crystal  space group  theory  ΔHf [eV per atom]
FeCoO3  R3c  r2SCANh  -1.56
W2Mg4O9  C2/c  r2SCAN+U  -2.62
InSc3Se6  P2/c  r2SCAN+rVV10  -1.64
ZrInCuTe4  C2/m  r2SCAN+rVV10  -0.62
Mg8VO9  I4/mmm  r2SCAN  -2.88
GaRh3NiFe5  Amm2  r2SCAN  -0.26
MoLa2O6  I-42m  SCAN  -3.13
NdTiTe3  Cmcm  r2SCAN+rVV10  -0.97